With DFT-r2SCAN, we obtain for Sc₂Ru₆B (Fm3̄m, cubic) (remark: doubtful) a density of 9.184 g/cm³.
Calculations on MnPd₄In₅ (P4/mmm, tetragonal) with DFT-PBEsol yield a density of 10.24 g/cm³, a mean distance to the nearest neighbour of 2.811 Å, a lattice constant a of 3.189 Å, a lattice constant c of 16.81 Å and a mean distance from the Mn site to its 8 nearest neighbours of 2.819 Å.
Calculations on VMo₂PtSe₈ (P2/m, monoclinic) with r2SCAN+rVV10 yield a density of 7.020 g/cm³, a mean distance to the nearest neighbour of 2.529 Å, a lattice constant a of 5.995 Å, a lattice constant b of 3.451 Å, a lattice constant c of 12.23 Å and a β of the conventional cell of 90.23 °.
Calculations on BaSb (P6₃/mmc, hexagonal) with DFT-r2SCAN yield a density of 5.014 g/cm³, a mean distance to the nearest neighbour of 3.439 Å, a lattice constant a of 5.470 Å, a lattice constant c of 6.623 Å and a mean distance from the Sb site to its 8 nearest neighbours of 3.502 Å.